Computed values

r2SCAN meta-GGA gives WMo (Cmmm) a spin polarisation of the current, negative for the minority spin of 0.00 %, a lowest plasma frequency of any direction of 7.83 eV, a highest plasma frequency of any direction of 7.94 eV, a resistivity times mean free path of 7.6 10⁻¹⁶ Ω m², a resistivity times mean free path, along the best axis of 7.5 10⁻¹⁶ Ω m² and a resistivity times mean free path, along the worst axis of 7.7 10⁻¹⁶ Ω m².
r²SCAN, intrinsic part, bands filled at 300 K predicts that ReOsC (No. 186) has a spin Hall conductivity in r2SCAN with the spin along its own flow of 96 ħ/e S/cm and a spin Hall conductivity in r2SCAN of -209 ħ/e S/cm.
r²SCAN with the coupling to phonons predicts that Zr2TaC3 (No. 12) has a Sommerfeld coefficient γ in r2SCAN of 4.74 mJ/(mol K²).
r²SCAN, harmonic predicts that LaScS3 (Pnma) (element: La) has a root-mean-square displacement of La along one axis at 298 K by r2SCAN of 0.098 Å.
r²SCAN+rVV10 predicts that the (021) surface plane of RaCaF4 (No. 36) (remark: perhaps lowered by a distortion) has a surface energy of 0.61 J/m2.
r²SCAN+rVV10 gives Ge2SeS (No. 2) a shear modulus of 21 GPa and a Young's modulus of 52 GPa.
derived from AMSET without the carriers' screening of phonons (r²SCAN's bands fitted to HSE06's, with spin-orbit coupling), and from the phonons' Boltzmann equation (r²SCAN+rVV10) predicts that SiTeS (No. 57) (temperature: 300) has a peak figure of merit with electrons at 600 K for the lattice scaled from 300 K of 0.202.
Boltzmann equation in r²SCAN gives Sr6CaSn(BO3)6 (No. 148) a share of the lattice thermal conductivity that is tunnelling between modes at 300 K by the Boltzmann equation in r2SCAN of 24.74 %, a ratio of the best direction's lattice thermal conductivity to the worst's at 300 K by the Boltzmann equation in r2SCAN of 1.22, a lattice thermal conductivity in r2SCAN at 300 K in the worst direction of 1.57 W/(m K), a mean width of the phonons, as a share of their frequency, at 300 K by the Boltzmann equation in r2SCAN of 3.11 % and a mean lattice thermal conductivity at 300 K by the Boltzmann equation in r2SCAN of 1.68 W/(m K).
r2SCAN meta-GGA predicts that the (111) surface plane of HfZr5Si4 (No. 83) has a work function of 4.07 eV.
r2SCAN meta-GGA gives P2Te2O9 (No. 9) an electronic permittivity by r2SCAN of 3.65.
r2SCAN meta-GGA predicts that NaZnSb (No. 129) has a formation energy of -0.41 eV/atom.
r2SCAN meta-GGA gives GdInSe2 (No. 166) a formation energy of -1.47 eV/atom.
an optimally tuned hybrid predicts that Sc2Ti2O7 (No. 12) has a calculated band gap of 6.11 eV.
r2SCAN meta-GGA predicts that the (211) surface plane of Zr2Be2Tl (No. 127) has a surface energy of 1.96 J/m2.
r2SCAN meta-GGA gives Nb2MoOs (No. 216) a shear modulus of 122 GPa and a Young's modulus of 317 GPa.
the Bethe-Salpeter equation for an X-ray absorption spectrum (on r²SCAN's bands) predicts that CeSiO4 (No. 141) has a cross-section at the first peak of the O K edge by the Bethe-Salpeter equation of 1.07 Mb.